Calculated properties

DFT (r2SCAN) gives Sr2NiZn7 (P-4m2, no. 115) a D_calc of 5.91 g/cm^3.